Simulation summary

| Crystal | Functional | Remark | d(V–Si) of the new bond in the first product [Å] | Mayer bond order (MBO) of the newly formed V–Si bond in the first product | q_V (Hirshfeld, product 1) [e] |
|---|---|---|---|---|---|
| silylation channel of the gas-phase VOCl3 + Si2Cl6 reaction leading to VO(SiCl3)Cl2 + SiCl4 | ωB97X-D3(BJ) | a species has a lower, rearranged form | 2.43 | 0.88 | 0.37 |